Simulation summary

gas-phase protonolysis TS for W(OH)Cl5 + H2O → W(OH)2Cl4 + HCl, singlet reaction channel by ωB97X-D3(BJ) -> length of the W-Cl bond being cleaved 2.80 Å, W-Cl Mayer bond order (breaking bond) 0.49, length of the H-O bond being cleaved 1.31 Å, H-O Mayer bond order (breaking bond) 0.27, r_W–O (forming bond) 2.02 Å, Mayer bond order of the incipient W···O bond 0.86
gas-phase WOCl4 + In(CH3)3 ligand-exchange product complex before dissociation into WO(CH3)Cl3 and In(CH3)2Cl, multiplicity = 1 by ωB97X-D3(BJ) -> tungsten–chlorine distance for the bond that the reaction cleaves 2.65 Å, Mayer bond order for the tungsten–chlorine bond that undergoes cleavage in the reaction 0.50, indium–carbon distance for the bond that the reaction cleaves 3.93 Å, Mayer bond order for the indium–carbon bond that undergoes cleavage in the reaction 0.00, W-C bond distance (bond that forms during the reaction) 2.14 Å, tungsten-carbon bond order from Mayer analysis for the bond that the reaction forms 1.09